fluorinated m-HfO2(-111) slab with 18.3 F atoms per nm² of surface, surface Hf atom (bonded to 3 O and 4 F, and to O of the adsorbate; 2.2 Å below the adsorbate-free surface's top heavy atom) beside intact adsorbed W(CO)6, adsorption density 0.76 nm⁻²
functional: PBEsol ΔSCF on r²SCAN+rVV10 geometries
remark: its lab check passed, but had no case like this; the surface is metastable, as it has a lower form; its calibration, in a metal, may not carry over; a bond of the surface opens; less sure, as electrons probably drifted into a level that the hole pulls down; less sure for a transition metal in a compound
binding energy E_b of the hafnium 4f7/2 level with respect to the vacuum level of the surface without adsorbates (calibrated to one measured line): 24.22 eV